Calculations on a neutral S-on-Ge antisite in germanium disulfide (space group No. 72) (under -2.4% of biaxial strain in the (001) plane, 36-atom cell, Ge-rich) with rVV10 yield a formation energy E_f of 3.44 eV. Calculations on a neutral Ta vacancy defect in TaNbAsP (space group No. 44) (36-atom cell, from the pure elements) with PBEsol yield a formation energy E_f of 4.19 eV. With PBE+D3, we obtain for neutral interstitial H in CsHgF3 (space group No. 123) (under +2% of biaxial strain in the (001) plane, 30-atom cell, from the pure elements) (remark: doubtful: it includes the strain energy of another functional's geometry) a formation energy E_f of 2.58 eV. Calculations on a neutral Ge vacancy defect (next to 3 S and 3 Se) in SnGe3SSe3 (space group No. 160) (32-atom cell, from the pure elements) with TPSS (remark: doubtful: it includes the strain energy of another functional's geometry) yield a formation energy E_f of 0.56 eV. Calculations on a neutral N vacancy (site 2 of 6) in Sc3InGa2N6 (space group Cm) (24-atom cell, from the pure elements) with PBEsol yield a formation energy E_f of 2.01 eV. Calculations on a neutral O vacancy defect in t-zirconia (24-atom cell, O-rich) with rSCAN (remark: doubtful: it includes the strain energy of another functional's geometry) yield a formation energy E_f of 6.38 eV. Calculations on a neutral N vacancy defect (next to 3 Al and 1 In) in InGaAlN3 (space group No. 156) (36-atom cell, from the pure elements) with PET-OMat-S (machine-learned potential) yield a formation energy E_f of 3.40 eV. Calculations on a neutral Ga-on-In antisite (site 2 of 2) in In2GaAlP4 (space group No. 160) (32-atom cell, from the pure elements) with LDA (remark: doubtful: it includes the strain energy of another functional's geometry) yield a formation energy E_f of -0.25 eV.